[r2SCAN meta-GGA] Ti solute atom at the Σ3 (112) symmetric tilt grain boundary about [1-10] in fcc Al, solute replacing Al at 3.1 Å from the GB plane, coverage of 1 atom per 0.78 nm² (remark: this method missed its lab check; may depend on the cell's size): E_seg vs. substitutional solute in bulk Al (E_seg < 0: segregation favored) = -0.19 eV
[r2SCAN+rVV10] antipolar Hf0.5Zr0.5O2 (orthorhombic, Pbca, No. 61) with cation-site occupancies of 6.25% Y and 3.12% Ge and a compensating O-site vacancy fraction of 1.56%, σ = 0, single SQS configuration, Zr15Hf14Y2GeO63: CN_eff(Ge) = 5.7, mean bond length around Ge = 1.921 Å, CN_eff(O) = 3.3, mean bond length around O = 2.128 Å
[scalar-relativistic Hartree-Fock] free pair of neutral iron and tin atoms, lowest-energy state found, separate α and β spatial orbitals (remark: unlike r2SCAN's): number of spin-up minus spin-down electrons with the atoms 0.3 Å apart = 2, number of spin-up minus spin-down electrons with the atoms 0.9 Å apart = 4, number of spin-up minus spin-down electrons with the atoms 1.1 Å apart = 4, number of spin-up minus spin-down electrons with the atoms 1.2 Å apart = 4, number of spin-up minus spin-down electrons with the atoms 1.3 Å apart = 6, number of spin-up minus spin-down electrons with the atoms 1.4 Å apart = 6
[r2SCAN with a full core hole] amorphous InGaZnO4 (a-InGaZnO4), O atom (neighbours Ga at 1.82 Å (which has 4 O), Zn at 2.02 Å (5 O), In at 2.10 Å (6 O)), pristine structure from quench run 5, 1 eV line broadening, absolute energy scale set by the measured peak of ZnO (remark: not checked against measurements; a learned potential made the glass): O K-edge absorption intensity at the top of peak 1 of 3 (as a cross section) = 1.01 Mb, oxygen K-edge photoabsorption cross section at peak 2 of 3 = 0.88 Mb, O K-edge XAS peak height (absolute cross section, 3rd of 3 peaks) = 0.51 Mb
[ωB97M-V/SMD//B3LYP-D4] third intermediate in the aqueous cleavage of the Si-O bond of Si(OSiH3)2F-OSiH3 (a cluster model of SiO2) by NH3, 3 further explicit waters, etchant at 1 mol/L, associative path; at this point: adduct: Wiberg bond order (WBO) of the silicon–oxygen bond to the leaving group = 0.59, IAO partial charge of the central Si = 1.84 e, intrinsic atomic orbital (IAO) charge of the departing oxygen = -1.03 e, bond order (Wiberg) of the new Si–N linkage = 0.44
[r2SCAN on r2SCAN+rVV10 geometries] (001)-oriented monoclinic HfO2 after surface hydroxylation (7.6 × 10¹⁴ OH/cm² in bridging sites), surface Hf atom (bonded to 6 O, and to N of the adsorbate; 0.9 Å below the adsorbate-free surface's top heavy atom) beside the adsorbed product of the step O-H* + Hf(NMe2)4 → O-Hf(NMe2)3* + HNMe2, coverage 0.95 × 10¹⁴ cm⁻² (remark: the product may have lower forms): net Bader charge of the hafnium atom in the ground state = 2.64 e, net Bader charge of the core-ionized hafnium atom, core-hole charge included = 2.75 e
[r2SCAN-D4/SMD//B3LYP-D4] splitting of the SiH(OH)-Si bond by H2O at a (100)-type edge atom of a water-solvated ten-atom silicon cage with dangling bonds saturated by hydrogen, in neat water with 3 additional explicit waters, direct route without adduct formation (remark: this method missed its lab check; the change with temperature is unreliable): lg(k/s⁻¹) per bond from Eyring theory in pure H2O at 80 °C = 0.9, lg(k/s⁻¹) per bond from Eyring theory in pure H2O at 160 °C = 1.4
[r2SCAN meta-GGA] Ru on Ta's site in amorphous TaN, mean over sites (remark: not checked against measurements; a learned potential made the glass; some hops don't start from their lowest state; sites were chosen for an easy hop of the host's atom): migration barrier into a neighboring Ta vacancy = 0.60 eV
[PBE0-D3(BJ)//ωB97X-D3(BJ)] the gas-phase dissociative electron attachment e⁻ + SiOFBr → SiOBr⁻ + F (remark: not checked against measurements): thermodynamic threshold energy at 0 K = 2.72 eV
[PBEsol ΔSCF on r2SCAN+rVV10 geometries] hydroxylated α-Al2O3(0001), with 15.3 bridging OH per nm², Cl atom (in Cl2Ti; bonded to Ti; one of 2 alike) of the adsorbed product of the step O-H* + O-TiCl3* → (O)2TiCl2* + HCl (earlier: TiCl4 binds at O-H and loses Cl as HCl), coverage 0.73 per nm² (remark: not checked against measurements; the product may have lower forms): Cl 2p3/2 core-electron binding energy shift (ΔCEBE) relative to Cl bound to Ti in an isolated TiCl4 molecule = -3.68 eV
[ωB97M-V//ωB97X-D3(BJ)] the gas-phase oxidative addition Pt(CH3)2(CO)2 + SiH4 → PtH(SiH3)(CH3)2(CO)2 (remark: this method missed its lab check on transition metals' reaction enthalpies): ΔH_rxn at 298 K = 24.5 kJ mol⁻¹, Gibbs free energy of reaction at 100 °C and 1 bar = 78.9 kJ mol⁻¹, Gibbs free energy of reaction at 200 °C and 1 bar = 93.7 kJ mol⁻¹, Gibbs free energy of reaction at 300 °C and 1 bar = 108.2 kJ mol⁻¹, Gibbs free energy of reaction at 400 °C and 1 bar = 122.6 kJ mol⁻¹
[PBEsol ΔSCF on HSE06 geometries] amorphous SiO2 on an amorphous InGaZnO4 substrate, Zn atom (bonded to 5 O at 1.98 to 2.30 Å; 2.7 Å from the defect's centre; 0.2 Å into the amorphous InGaZnO4 from the interface) at an O vacancy with added F (charge +1; 2.1 Å into the amorphous SiO2 from the interface) in a stack (remark: atoms' shifts narrowly missed their lab check; one small model of the interface; includes a wider rearrangement of the stack; atoms move off their sites): E_B(Zn 2p, with defect) − E_B(Zn 2p, same atom without defect) = 0.51 eV, Zn 2p initial-state shift referenced to the same atom without the defect = 0.44 eV, contribution of final-state screening to the zinc 2p XPS shift compared with the same atom without the defect = 0.07 eV
[r2SCAN+rVV10//rev-vdW-DF2] C2H2 adsorbed on Si-terminated Mo3Si(110) (remark: the same calculation in rev-vdW-DF2 missed its lab check on binding energies): Gibbs adsorption energy within the harmonic approximation at 200 °C and 10 Pa = -1.16 eV, Gibbs adsorption energy within the harmonic approximation at 300 °C and 10 Pa = -0.90 eV, Gibbs adsorption energy within the harmonic approximation at 400 °C and 10 Pa = -0.64 eV
[PBEsol + Boltzmann transport with a constant mean free path] TaRh2 (#62), crystal structure from r2SCAN, cell edges b, a, c in order of increasing length (remark: the same calculation in r2SCAN missed its lab check): ordinary low-field Hall coefficient R_H for B ∥ a at 295 K (negative for electrons) = 3.56 ×10⁻¹⁰ m³/C, ordinary low-field Hall coefficient R_H for B ∥ b at 295 K (negative for electrons) = 7.26 ×10⁻¹⁰ m³/C, low-field ordinary Hall coefficient R_H at 295 K for B ∥ c = 10.1 ×10⁻¹⁰ m³/C, ordinary ⟨R_H⟩ (295 K, B → 0, orientation average) = 6.97 ×10⁻¹⁰ m³/C
[rev-vdW-DF2//r2SCAN+rVV10] OH/H-terminated Si(100)-(2×1), one OH and one H per dimer with the OH all on one side of the row, with 0.8 OH per nm² replaced by F, 1.18 nm² supercell (remark: r2SCAN+rVV10 missed its lab check on level shifts): ΔV_vac relative to the unmodified surface, referenced to the bulk-like potential in the slab interior = 0.23 eV
[rev-vdW-DF2] CHCHCHCHCH adsorbed on Ni/Si-terminated NiSi(111): minimum bond length from adsorbed-species carbon to surface silicon = 1.84 Å, minimum bond length from adsorbed-species carbon to surface nickel = 2.10 Å, maximum C-C bond length within the adsorbate = 1.55 Å
[PW6B95-D3(BJ)//ωB97X-D3(BJ)] reactant complex of the gas-phase ligand exchange Ru(EtCp)(dmpd) + Al(CH3)3 → Ru(EtCp)(CH3) + Al(dmpd)(CH3)2, singlet; dmpd: 2,4-dimethylpentadienyl (remark: not checked against measurements): enthalpy at 298 K with respect to the infinitely separated reactants = -59.0 kJ mol⁻¹
[DD-PBE0 on HSE06 geometries] monoclinic zirconium(IV) oxide (#14), C_{O}, charge +1, spin 1/2, on the O site with 3 Zr at a mean 2.09 Å, about C1 symmetry, nucleus: Zr with 7 O at 2.04 to 2.31 Å, 3.22 Å from the atom with the most spin (remark: this charge is never the stable one): ⁹¹Zr quadrupole coupling constant C_Q = -40.0 MHz, spin-up minus spin-down electron count in the atom's Voronoi cell = 0.011 electrons
[PBE0-D3(BJ)//ωB97X-D3(BJ)] AlH(OH2) + H⁻ channel of DEA to gaseous AlH2(OH2) (remark: not checked against measurements; a structure keeps a stray imaginary mode): thermodynamic threshold energy at 0 K = 1.75 eV
[DD-PBE0] an interstitial O2 molecule in amorphous In-Ga-Zn oxide (In:Ga:Zn = 2:3:1), at a site beside a void where it rests at charge 0 as a triplet O2 molecule, with O bonded to no metal, and O bonded to Zn at 2.21 Å, Fermi level at the conduction band minimum, against O2 gas (remark: a learned potential made the glass; not checked against measurements, and a related check on crystals missed; without dispersion; one site in one model): E^f (q = 0) = 1.88 eV, E^f (q = -1) = 0.20 eV, E^f (q = -2) = -0.74 eV
[r2SCAN+rVV10] β-Si3N4(0001) with 6.0 Cl and 6.0 NH per nm², reaction Cl* + SiMe3(NMe2) → NMe2* + SiMe3Cl (SiMe3(NMe2) = (dimethylamino)trimethylsilane), 1.50 nm² cell (remark: the saddle covers only part of the step): d_TS(Si–Cl) of the bond formed in the reaction = 3.35 Å, d_TS(N–Si) of the bond formed in the reaction = 2.57 Å, d_TS(Cl–Si) of the bond cleaved in the reaction = 3.86 Å, d_TS(Si–N) of the bond cleaved in the reaction = 1.92 Å, lower bound on the imaginary frequency of the transition state = 50 cm^-1, zero-point energy correction to the transition-state energy relative to the separated reactants = 0.14 eV
[r2SCAN with HSE06 band edges] B-Ta2O5 (C2/c), interstitial N, in the growth that favours it most, with chemical potentials relative to the elements of -1.03 eV for N (remark: a lower state may be missing; not checked against measurements): formation energy (charge +3, Fermi level at VBM) = -1.33 eV, formation energy (charge +2, Fermi level at VBM) = 1.06 eV, formation energy (charge 0, Fermi level at VBM) = 5.33 eV, formation energy (charge -1, Fermi level at VBM) = 8.25 eV, formation energy (charge -3, Fermi level at VBM) = 15.41 eV
[ωB97M-V/SMD//B3LYP-D4 with 12 explicit outer waters] aqueous protolytic equilibrium [Ti(OH)(H2O)5]²⁺ ⇄ [Ti(OH)2(H2O)4]⁺ + H⁺ (remark: this method missed its lab check; the method's mean absolute error on like measurements is 1.6 log units): acid ionization constant (pK_a) at 25 °C = 3.9, Δ_rG⦵(25 °C) = 22.4 kJ mol⁻¹
[LAK + defect scattering theory] W (wolfram) (#229), Sn_{W} (remark: spin-orbit coupling would change it): dilute-limit defect resistivity per at.% = 12.3 μΩ cm per at.%